Computed values

| compound | case | theory | remark | core-level Cu 2p3/2 binding energy (from the Fermi level, calibrated to one measured line) [eV] | core-level Cu 2p3/2 binding-energy shift (relative to the substrate's own line) [eV] | initial-state part of the Cu 2p3/2 shift (relative to the substrate's own line) [eV] | final-state (screening) part of the Cu 2p3/2 shift (relative to the substrate's own line) [eV] |
|---|---|---|---|---|---|---|---|
| pristine copper (100) substrate | surface Cu atom (bonded to 8 Cu, and to Xe of the adsorbate; level with the adsorbate-free surface's top heavy atom) beside reacted XeF2 (split into Xe (on Cu) and 2 × F (on Cu)), surface coverage 0.99 nm⁻² | r2SCAN ΔSCF on r2SCAN+rVV10 geometries | its lab check passed, but had no case like this; other products may be lower | 932.52 | -0.28 | -0.63 | 0.35 |